Calculated properties

a-InGaZnO4, Ga atom (bonded to 4 O; 3.06 Å from the defect) at interstitial H (charge +1; as a hydroxyl; nearest metals Ga at 2.4 Å, Zn at 2.6 Å, Ga at 2.6 Å, Ga at 3.1 Å and Zn at 3.1 Å); r²SCAN (remark: such values missed their lab check; a learned potential made the glass); quadrupole coupling C_Q of ⁷¹Ga: 16.6 MHz; field-gradient asymmetry η: 0.78